According to r2SCAN ΔSCF on r2SCAN+rVV10 geometries, a C atom (bonded to 3 H and C; one of 2 alike) of intact adsorbed Ru(EtCp)2 on clean c-TaN(100) with a distorted structure (coverage 0.65 per nm²) (remark: not checked against measurements; the thin slab distorts; the surface is metastable, as it has a lower form; a lower magnetic state wasn't used; partly dissociated, with a bond stretched by over 18%; the slab is probably too thin, so it may be 0.4 eV off; a bond of the surface opens; the hole is probably overscreened in this small cell; a charge-transfer final state, so the main line may lie higher) has a core-level C 1s binding-energy shift (relative to C bonded to 3 H and C in gaseous Ru(EtCp)2, after adding the adsorbate-free surface's work function) of -1.03 eV and a final-state (screening) part of the C 1s shift (relative to C bonded to 3 H and C in gaseous Ru(EtCp)2, after adding the adsorbate-free surface's work function) of -1.34 eV.
According to DLPNO-CCSD(T)/CBS//B3LYP-D4 plus ωB97M-V/SMD solvation, the aqueous cleavage of the Si-O bond of Si(OSiH3)(OH)2-OH (a cluster model of SiO2) by HF with HCl (3 further explicit waters, etchant at 1 mol/L, its parts already together, a second alternative to the lowest path found, associative path) (remark: this method missed its lab check) has an effective activation Gibbs energy at 25 °C (maximum rise above the lowest preceding minimum, reactants included) of 62.8 kJ/mol.
According to r2SCAN meta-GGA, a Ga atom (bonded to 4 O; 3.12 Å from the defect) at an O vacancy (charge 0; the missing O was bonded to 2 Ga and 1 Zn; nearest metals Zn at 1.6 Å, Ga at 1.7 Å, Ga at 2.4 Å, Ga at 3.1 Å and Ga at 3.2 Å) in a-Ga-Zn-O (cation ratio Ga:Zn = 2:1) (remark: not checked against measurements; a learned potential made the glass; with the core hole its sign may differ) has a Ga 1s binding energy shift in the initial-state approximation, relative to the Ga mean in the pristine film of 0.25 eV and an initial-state Ga 1s core-level binding energy shift relative to the same atom in the defect-free structure of 0.05 eV.
At the RPBE//rev-vdW-DF2 level, the Al(CH3)2Cl* → Al(CH3)Cl* + CH3* step on a mixed Al/Rh-terminated RhAl(110) slab carrying 11.9 co-adsorbed F per nm² (1.01 nm² cell) (remark: the layer has a lower arrangement that the search missed; the saddle has no imaginary mode on a rigid slab; the surface itself rearranges; the layer rearranges into a higher form than its reference, and a lower one may exist; may include a further rebuilding of the surface; it binds differently on the clean surface) shows a transition-state energy relative to that on the clean surface, both referenced to the gas phase of 0.46 eV.
According to RPBE//rev-vdW-DF2, the reaction cyclo[C(CF3)CHC(CF3)OSiHO]* → SiHOC(CF3)(CHC(CF3)(O))* on Ir(111) has a transition-state energy relative to the adsorbed reactant of 0.79 eV.
According to r2SCAN meta-GGA, Al on Si's site in RuSi in Pm-3m (rich limits set by the pure elements or spontaneous vacancies, ignoring other compounds) (remark: not checked against measurements) has a defect formation energy of dissolved Al, Ru-rich chemical potentials, bulk Al reference of -1.16 eV and a defect formation energy of dissolved Al, Si-rich chemical potentials, bulk Al reference of -0.89 eV.
At the G0W0@ωB97X-D3(BJ)//ωB97X-D3(BJ) level, gaseous Mo(CO)5(N2) (name: pentacarbonyl(dinitrogen)molybdenum) (remark: not checked against measurements) shows a vertical ionization energy from occupied level 7 (counted from the HOMO, degenerate levels as one) of 15.8 eV, a vertical ionization energy from occupied level 8 (counted from the HOMO, degenerate levels as one) of 16.1 eV, a vertical ionization energy from occupied level 9 (counted from the HOMO, degenerate levels as one) of 16.3 eV, a vertical ionization energy from occupied level 10 (counted from the HOMO, degenerate levels as one) of 17.0 eV, a vertical ionization energy from occupied level 11 (counted from the HOMO, degenerate levels as one) of 18.4 eV and a vertical ionization energy from occupied level 12 (counted from the HOMO, degenerate levels as one) of 18.9 eV.
At the r2SCAN meta-GGA level, an N vacancy near the interface of a Si3N4 layer on the polar faces of Al0.25Ga0.75N (1.2 Å into the amorphous Si3N4 from interface 1, the metal face, (0001), of Al0.25Ga0.75N against Si3N4) (remark: one site in one model; shallow levels aren't counted) shows a q(E_F = E_VBM), Al0.25Ga0.75N of 3 e and a stable charge state at the CBM of Al0.25Ga0.75N of -1 e.